Cu2GeS3 in Cm, Pd substituting for Ge, 1 in 5
functional: vdW-DF3-opt2
near-Fermi-level density of states (DOS, window half-width ≈ 0.4 eV): 0.302 states/eV per atom

HfTi2Al2 (100) surface in P4/mbm, 7.4 Å thin film
functional: mBEEF
work function: 3.99 eV

Rb2MgCl2Br2 in I4/mmm, neutral vacant magnesium site (Va_Mg), 35 atoms/cell
functional: SCAN+rVV10
net spin magnetisation per cell: 2 μB
max. atomic spin moment m_s: 0.342 μB

MgAg2Sn in P4/mmm, neutral interstitial carbon atom (C_i), supercell size: 32 atoms, reference: pure elements
functional: r²SCAN
formation energy: 3.40 eV

YCu2O4 in C2/c, copper-site silver (Ag_Cu), substituted fraction x = 1/8
functional: r²SCAN
near-Fermi-level density of states (DOS, window half-width ≈ 0.4 eV): 0.155 states/eV per atom
electron spin polarization in an energy window around E_F: 57.60 %
net spin magnetisation per cell: 4 μB
max. atomic spin moment m_s: 0.582 μB

VHfTaC3 in I4mm
functional: PBEsol
second-order elastic constant C33: 638.9 GPa
second-order elastic constant C44: 176.5 GPa
ν (Hill average): 0.215
longitudinal sound velocity v_l (polycrystalline): 7.022 km/s
aggregate shear-wave velocity V_S: 4.232 km/s
elastic-constant Debye temperature T_D: 631.9 K

Ge5Si7 in Pmm2
functional: r²SCAN
heat of formation: 0.01 eV per atom

VCrFe in P4/nmm
functional: r²SCAN
remark: doubtful
magnetic moment: 0.50 μB per atom

TiCoAl4 in Amm2, neutral vacant titanium site (Va_Ti), supercell size: 36 atoms, reference: pure elements
functional: r²SCAN+rVV10
formation energy: 1.75 eV

A15 Cr3Ge, chromium-site gallium (Ga_Cr), substituted fraction x = 1/24
functional: LDA
remark: doubtful: it includes the strain energy of another functional's geometry
ΔE_sub: 1.53 eV

AuInSn in F-43m
functional: r²SCAN+SOC
remark: doubtful: it includes the strain energy of another functional's geometry
heat of formation: -0.20 eV per atom

VPO4F in P-1, neutral vacant phosphorus site (Va_P), supercell size: 28 atoms, reference: pure elements
functional: HSE06
remark: doubtful: it includes the strain energy of another functional's geometry
formation energy: 10.17 eV

Mn6GaGe in P-6m2, manganese-site nickel (Ni_Mn) (site 2 of 2), substituted fraction x = 1/18
functional: PBEsol
remark: doubtful
unit-cell edge length a: 5.082 Å
c: 4.097 Å
⟨d⟩ from the doped site to its 12 NNs: 2.534 Å
volumetric strain based on volume per atom: 1.288 %

Sr3Ag11 in C2/m, K substituting for Sr (16-fold site), 1 in 6
functional: r²SCAN
remark: doubtful
ΔE_sub: 1.38 eV

Ge8SSe5Te2 in Pm, germanium-site antimony (Sb_Ge) (site 6 of 8), substituted fraction x = 1/16
functional: r²SCAN+rVV10
unit-cell edge length a: 8.879 Å
lattice constant b: 3.884 Å
c: 12.18 Å
⟨d⟩ from the doped site to its 3 NNs: 2.763 Å
volumetric strain based on volume per atom: -0.367 %

CsCaI3 in Cmcm, iodine-site tellurium (Te_I) (5-fold site), substituted fraction x = 1/18
functional: r²SCAN
ΔE_sub: 2.25 eV